Simulation summary

Calculations on Cd$_\text{Al}$ (site 2 of 6) in Al$_3$PAs$_2$ [Cm] (1 of 18 replaced) with PET-OMat-S (machine-learned potential) yield a ΔE$_{sub}$ of 1.28 eV.
With r²SCAN+D3(BJ), we obtain for Sb$_\text{Se}$ (site 5 of 5) in Pt$_3$SSe$_5$ [Cm] (1 of 15 replaced) a ΔE$_{sub}$ of 0.01 eV.
Calculations on In$_\text{Al}$ in ordered AlSb$_{0.5}$As$_{0.5}$ [P$\bar{4}$m2] (1 of 16 replaced) with PBE+D3 (remark: doubtful: it includes the strain energy of another functional's geometry) yield a ΔE$_{sub}$ of 0.30 eV.
With PBEsol+D3(BJ), we obtain for Zn$_\text{Ga}$ in a sheet of gallium selenide (1 of 18 replaced) (remark: doubtful: it includes the strain energy of another functional's geometry) a ΔE$_{sub}$ of 1.29 eV.